At the r2SCAN level, a Ga atom (with a share of the trapped electrons; neighbours O at 1.87, 1.97 and 2.02 Å; nearest metal Ga at 2.54 Å; 1.38 Å from the defect) at an O vacancy holding one H (charge -1; as H on metal; the missing O was bonded to 2 Ga and 1 Zn; nearest metals Ga at 1.4 Å, Ga at 1.8 Å, Zn at 2.8 Å, Ga at 3.2 Å and Ga at 3.3 Å) in amorphous ternary oxide containing gallium and zinc in a mole ratio of 5 to 1 (remark: a learned potential made the glass; metals trap two of the electrons) shows an increase in s-electron count within the atomic sphere relative to the same atom without the defect of 0.12.
At the harmonic transition-state theory on RPBE//rev-vdW-DF2 level, SiI2CH3* → CH3* + SiI2* on Si/Ti-terminated Ti5Si3(0001) (remark: the program warned about an electronic state) shows a log10 of the forward rate coefficient in s⁻¹ at 200 °C of -2.9, a log10 of the forward rate coefficient in s⁻¹ at 300 °C of 0.0, a log10 of the forward rate coefficient in s⁻¹ at 400 °C of 2.0 and a log10 kb (s⁻¹ per site, unit coverages) at 300 °C of -3.5.
At the r2SCAN on r2SCAN+rVV10 geometries level, a vacuum-separated HfO2 (-111) slab containing 6 cation layers and constructed from the monoclinic structure (space group P21/c) (with 2 H2O taken up on each face, doped with 2 N for O and 1 O vacancy per 44 Å² cell, dopants in the second cation layer) (remark: the same calculation in r2SCAN+rVV10 missed its lab check) shows a segregation energy E_seg relative to the slab center (negative = favorable) of -0.031 eV per N.
At the binary-encounter-Bethe (BEB) theory on G0W0 levels//ωB97X-D3(BJ) level, gaseous Hf(NMe2)2(OMe) (name: bis(dimethylamido)(methoxo)hafnium) (remark: not checked against measurements) shows an ionization rate constant Kiz for Maxwellian electrons at Te = 2 eV of 2.4e-15 m³/s, an ionization rate constant Kiz for Maxwellian electrons at Te = 3 eV of 1.1e-14 m³/s, an ionization rate constant Kiz for Maxwellian electrons at Te = 5 eV of 5.1e-14 m³/s and an ionization rate constant Kiz for Maxwellian electrons at Te = 10 eV of 2.2e-13 m³/s.
According to r2SCAN ΔSCF, the nearest metal to an H on metal at an O vacancy holding two H (charge 0) in amorphous indium gallium zinc oxide with an atomic ratio of In:Ga:Zn = 2:1:3 (remark: not checked against measurements; a learned potential made the glass) has an In 3d binding energy minus its mean value in the defect-free film (averaged over 7 In sites) of 0.00 eV, a lowest In 3d chemical shift from the mean indium binding energy in the defect-free film (7 sites where the atom is indium) of -0.34 eV, an In 3d core-level binding energy shift relative to the In average in the defect-free film (maximum over 7 sites where the atom is In) of 0.28 eV, a 1σ scatter in ΔEB(In 3d) over 7 sites where the atom is In of 0.19 eV, an In 3d XPS binding energy shift from the indium average of the defect-free film, mean of the 3 sites coordinated to 4 O and 1 H of 0.09 eV and an In 3d XPS binding energy shift from the indium average of the defect-free film, mean of the 4 sites coordinated to 5 O and 1 H of -0.07 eV.
According to PBE0-D3(BJ) on r2SCAN+rVV10 geometries, the reaction Zr-O + H2 → Zr-H + H-O of one molecule with one Zr-O bond in amorphous Zr2Al2O7 (at one 2.16 Å bond picked as typical, with the attacked Zr bonded to 6 O, and the leaving O to 1 Al and 2 Zr at angles of 117° and 125° to the bond) (remark: a learned potential made the glass) has a calculated Γ-point band gap of the cell before the molecule is introduced of 6.10 eV and a calculated Eg(Γ) of the cell in the reactant complex of 6.08 eV.
At the r2SCAN on HSE06 geometries level, the complex formed by substitutional fluorine on the carbon site and substitutional vanadium on the silicon site in 4H-SiC (4H polytype, charge +2, spin 1, on the hexagonal site of C and the quasi-cubic site of Si, about C1 symmetry, nucleus: Si with 4 C at 1.87 to 1.90 Å, 3.14 Å from the atom with the most spin, mean of 2 alike) shows a Voronoi spin population of the atom of 0.012 electrons.
According to r2SCAN, a single H trapped at an O vacancy in amorphous In–W–O with an In:W cation ratio of 14:1 (averaged over sites) (remark: a learned potential made the glass; not checked against measurements; only 6 of 12 sites gave a value) has an insertion energy per H into the vacancy from H2 gas, empty charge state +2, filled charge state +1, EF = CBM (negative means favourable) of 0.42 eV.
At the HSE06 + a hydrogenic model with r2SCAN's band mass level, the point defect K(i) in cubic SrTiO3 (remark: a lower state may be missing; the host's gap is unsure; this method missed its lab check) shows a donor level (+/0) above Ev of 3.33 eV and a donor level (+/0) below Ec of 0.00 eV.
According to DD-r2SCAN, the point defect Ge(Zn) in ZnSe (spin magnetic moments of 0 and 1 μB in charge states +2 and +1, respectively) (remark: from an extrapolated curve; such barriers missed their lab check, and real ones can be far lower) has a classical e⁻ capture barrier (CCD curve crossing, q_initial = +2) of 0.45 eV.
According to PBEsol ΔSCF on HSE06 geometries, a Ge atom (bonded to 2 Si at 2.36 to 2.37 Å and 2 Ge at 2.39 to 2.42 Å; 2.7 Å from the defect's centre; 7.8 Å into the Si0.5Ge0.5 from the interface) at interstitial H (charge -1; 7.9 Å into the Si0.5Ge0.5 from the interface) in a stack of SiO2 on strained Si0.5Ge0.5(001) lattice-matched in plane to Si (remark: atoms' shifts narrowly missed their lab check; one small model of the interface; the alloy is an ordered stand-in) has a ΔEB(Ge 2p) with respect to the mean EB inside the Si0.5Ge0.5 without the defect of -0.43 eV, a Ge 2p core-level shift in the initial-state approximation, relative to the average for atoms inside the Si0.5Ge0.5 in the absence of the defect of -0.39 eV and a final-state contribution to the Ge 2p binding-energy shift relative to the mean line inside defect-free Si0.5Ge0.5 of -0.04 eV.
At the harmonic transition-state theory on r2SCAN+rVV10//rev-vdW-DF2 level, the dissociation of SiH3CH3* into CH3* and SiH3* on the Si-terminated NiSi2(111) slab precovered by PF3 at 1.7 per nm² (supercell area of 1.15 nm²) (remark: the same calculation in rev-vdW-DF2 missed its lab check on clean surfaces' barriers; an adsorbed state may be short-lived) shows a log10 kb (s⁻¹ per site, unit coverages) at 300 °C of -11.4.
According to PBEsol ΔSCF on r2SCAN+rVV10 geometries, an O atom (bonded to 2 Si of the surface) of reacted N2O (split into N2 (with no bond to the surface) and O (on Si)) on Si(100)-(2×1), with one NH2 and one H on each dimer, and every NH2 on the same side of the row (coverage 0.85 per nm²) (remark: not checked against measurements; other products may be lower) has an O 1s BE shift (reference: O attached to N in N2O vapor) of -6.40 eV.
At the RPBE//rev-vdW-DF2 level, AlH2(N(CH3)3) adsorbed on Al/Cu-terminated θ-CuAl2(101) (remark: the same calculation in rev-vdW-DF2 missed its lab check) shows a formation energy ΔEf with respect to solid aluminum and gaseous CH4, NH3 and H2 of 2.81 eV.
According to r2SCAN ΔSCF on r2SCAN+rVV10 geometries, a surface O atom (bonded to 2 H and Ti; donating 2 H bonds to O; 0.3 Å above the adsorbate-free surface's top heavy atom) beside reacted HF (split into F (on Ti) and H (on O)) on anatase TiO2(001) hydroxylated to 4.7 terminal OH groups/nm² (surface coverage 0.78 nm⁻²) (remark: its lab check passed, but had no case like this; the real surface's full reconstruction is left out; other products may be lower) has a binding energy Eb of the oxygen 1s level with respect to the vacuum level of the surface without adsorbates (calibrated to one measured line) of 539.02 eV, an O 1s CLS relative to the substrate component of 3.37 eV, an initial-state contribution to the O 1s core-level shift relative to the substrate peak of 1.04 eV and a relaxation contribution to the O 1s chemical shift with respect to the substrate peak of 2.33 eV.
According to HSE06, the point defect Au(Si) in zircon-type HfSiO4 has an E_ZPL (hole capture, initial charge -2) of 3.72 eV, a relaxation energy for hole capture in charge state -2 of 1.11 eV, a mean phonon energy Eph for capture of a hole by the -2 charge state of 63 meV, a classical hole capture barrier (q = -2) of 1.52 eV, a PL peak position for radiative hole capture by the -2 charge state of 2.60 eV and a luminescence band width at 300 K for capture of a hole by the defect with charge -2 of 0.68 eV.
At the HSE06 level, a nearest-neighbor C(N)–Mg(Si) pair in beta-Si3N4 [P6_3/m] (defect charge 0, S = 1/2, N position (3 × Si, d_avg = 1.73 Å), ~C1 point symmetry) shows a summed spin population Σρ(C) of 0.68 electrons, a summed spin population Σρ(Mg) of 0.05 electrons, a summed spin population Σρ(N) of 0.21 electrons and a summed spin population Σρ(Si) of 0.05 electrons.
According to HSE06 on r2SCAN geometries, an In atom (bonded to 4 O and 1 H; to 4 O without the defect; 1.95 Å from the defect) at an O vacancy holding one H (charge -1; as H on metal; the missing O was bonded to 3 In; nearest metals In at 1.7 Å, In at 1.9 Å, In at 2.2 Å, In at 3.3 Å and In at 3.7 Å) in amorphous ternary oxide containing indium and zinc in a mole ratio of 2 to 1 (remark: such values missed their lab check, which had only other elements; a learned potential made the glass; it may ionize in a larger cell; metals trap two of the electrons, and in HSE06 such forms are almost never as stable as charge +1) has a ¹¹⁵In C_Q of -262 MHz.
At the binary-encounter-Bethe (BEB) theory on G0W0 levels//ωB97X-D3(BJ) level, gaseous ZrCl3(NHtBu) (name: (tert-butylamido)trichlorozirconium) (remark: not checked against measurements) shows a total electron impact ionisation cross-section at 70 eV of 28.2 Å², a total electron impact ionisation cross-section at 100 eV of 27.3 Å², a total electron impact ionisation cross-section at 200 eV of 21.4 Å², a total electron impact ionisation cross-section at 500 eV of 12.4 Å² and a total electron impact ionisation cross-section at 1000 eV of 7.46 Å².
At the B3LYP-D4/C-PCM level, the aqueous cleavage of the Si-O bond of Si(OSiH3)2F-OSiH3 (a cluster model of SiO2) by acetic acid (3 further explicit waters, etchant at 1 mol/L, associative path) (remark: this method missed its lab check) shows an increase in Gibbs energy at 25 °C across the pair of points setting the barrier in ωB97M-V of 86.6 kJ/mol.
According to r2SCAN on HSE06 geometries, Ga on Al's site next to a vacancy of Al in theta-Al2O3 [C2/m] (charge -2, spin 1/2, on the Al site with 4 O at a mean 1.77 Å and the Al site with 4 O at a mean 1.77 Å, about C1 symmetry, nucleus: O with 4 Al at 1.80 to 2.07 Å, 2.62 Å from the atom with the most spin) (remark: in a test radical the isotropic part was over 25% off the all-electron value) has an isotropic hyperfine parameter a for ¹⁷O of -8.10 MHz and an anisotropic ¹⁷O hyperfine coupling constant b (A∥ = a + 2b) of -6.72 MHz.
At the r2SCAN level, an ordered alloy with Cd substituting for 1 of 8 Ga atoms in GaAs [F-43m] (Ga7CdAs8 (F-43m), uncharged cell, pure shear stress on (111) along [11-2], other stresses zero) shows a ΔV/V0 at shear strain γ = 1.4% of 0.0 %, a ΔV/V0 at shear strain γ = 3.5% of 0.0 %, a ΔV/V0 at shear strain γ = 7% of -0.1 %, a ΔV/V0 at shear strain γ = 10.5% of -0.2 %, a ΔV/V0 at shear strain γ = 14% of -0.4 % and a ΔV/V0 at shear strain γ = 17.5% of -0.7 %.
According to r2SCAN on HSE06 geometries, the point defect Au(Mg) in MgO (charge +2, spin 1/2, about D4h symmetry, nucleus: Mg with 6 O at 2.05 to 2.18 Å, 3.04 Å from the atom with the most spin, mean of 8 alike) has a ²⁵Mg nuclear quadrupole coupling constant of 2.73 MHz and a Voronoi spin population of the atom of -0.002 electrons.
At the LAK on r2SCAN geometries level, a Zn atom (neighbours O at 1.92, 2.02 and 2.19 Å; nearest metal Zn at 2.78 Å; 2.73 Å from the defect) with the most spin in its sphere at an O vacancy holding one H (charge 0; as H on metal; the missing O was bonded to 1 Ga and 3 Zn; nearest metals Zn at 1.7 Å, Zn at 2.0 Å, Ga at 2.2 Å, Zn at 2.7 Å and Zn at 3.0 Å) in amorphous ternary oxide containing gallium and zinc in a mole ratio of 1 to 1 (remark: not checked against measurements; a learned potential made the glass; it may ionize in a larger cell; the isotropic part lacks core polarization; this form is never the stable one in HSE06) shows a zinc-67 isotropic hyperfine constant of 388 MHz, a smallest-magnitude ⁶⁷Zn A-tensor principal component of 377 MHz, an intermediate-magnitude ⁶⁷Zn A-tensor principal component of 380 MHz and a largest-magnitude principal value of the ⁶⁷Zn hyperfine tensor of 408 MHz.
According to r2SCAN, an O atom (bonded to 3 In and 1 Ga; 3.56 Å from the defect) at an O vacancy holding two H (charge +2; as one H on metal and a hydroxyl; the missing O was bonded to 3 In and 1 Ga; nearest metals In at 2.1 Å, In at 2.2 Å, Ga at 2.4 Å, In at 2.4 Å and Ga at 3.7 Å) in amorphous In-Ga-Zn oxide (In:Ga:Zn = 3:2:1) (remark: such values missed their lab check; a learned potential made the glass) has a ¹⁷O quadrupolar coupling constant C_Q of 4.70 MHz and an EFG asymmetry parameter η of 0.45.
At the r2SCAN level, an In atom (with a share of the trapped electrons; neighbours O at 2.14, 2.17, 2.19 and 2.32 Å; nearest metal Ga at 2.75 Å; 1.62 Å from the defect) at an O vacancy (charge 0; the missing O was bonded to 2 In and 1 Ga; nearest metals Ga at 1.5 Å, In at 1.6 Å, In at 2.3 Å, In at 3.2 Å and In at 3.5 Å) in amorphous indium gallium zinc oxide with an atomic ratio of In:Ga:Zn = 10:1:1 (remark: such values missed their lab check, which had only other elements; a learned potential made the glass) shows a ¹¹⁵In C_Q of -315 MHz and an EFG asymmetry parameter η of 0.63.
According to r2SCAN, N on O's site near the interface of Al2O3 on Al0.25Ga0.75N(0001) (4.5 Å into the amorphous Al2O3 from interface 2, the N face, (000-1), of Al0.25Ga0.75N against Al2O3, at a site bonded to 3 Al) (remark: one site in one model; shallow levels aren't counted) has a stable charge state at the VBM of Al0.25Ga0.75N of 1 e and an equilibrium charge state with EF at the conduction band edge of Al0.25Ga0.75N of -1 e.
At the r2SCAN+rVV10 level, the Rh monomer at an A step (square microfacet) on Pd(111) (remark: this method missed its lab check on metal adatoms; the adatom is metastable, as it's lower once it enters or rearranges the surface; the slab's magnetism may be an artefact) shows an E_ads(step foot) relative to the gas-phase atom (negative = exothermic) of -4.772 eV.
According to r2SCAN+rVV10, diamond(111), with one H on each top C atom, after adsorbing 9.1 O per nm² (0.88 nm² supercell) (remark: from a provisional projection) has an avg. O–C ICOHP, added O bonded to 1 C and 1 H of -11.27 eV, a mean O–C BO from ICOBI for added O bound to 1 C and 1 H of 0.93, a mean O-H ICOHP for added O bonded to 1 C and 1 H of -9.10 eV and a mean O–H BO from ICOBI for added O bound to 1 C and 1 H of 0.70.
At the PBEsol level, Sn diffusion along the Σ5 (210)[001] symmetric tilt grain boundary in fcc Ir (remark: the same calculation in r2SCAN missed its lab check) shows a diffusion activation energy along [001], including any defect formation of 2.98 eV, a diffusion activation energy along [1-20], including any defect formation of 3.41 eV, an activation energy difference relative to bulk diffusion, along the easiest direction of -1.23 eV and an activation energy in the easiest direction minus the bulk value, plus the segregation energy of -2.34 eV.
At the PBEsol on r2SCAN geometries level, vacancy-mediated silver diffusion in NbAl3 [I4/mmm] (substituting for Al, as a complex with a vacant Al site) (remark: not checked against measurements; activation energies built on it missed their lab check) shows a migration energy in the (001) plane of 1.48 eV, an upper bound on the 3D migration barrier of 1.64 eV and a peak energy of the highest impurity–vacancy exchange step, measured from the most strongly bound impurity–vacancy pair of 1.51 eV.
According to PBEsol, the band of the antisymmetric C-H stretch of CH3 bonded to N (the higher in wavenumber of 2 such; 2 modes per cell) at the reacting site after the step SiMe3(NMe2) → SiMe3* + NMe2* on uncovered InP(110) (1.5 nm² surface cell) (remark: the product may have lower forms) has an intensity-weighted centroid of the harmonic frequencies of 2969 cm-1.